PBEsol predicts that Cu₂MgTiS₂Se₂ (space group #42) has a heat of formation of -0.81 eV per atom.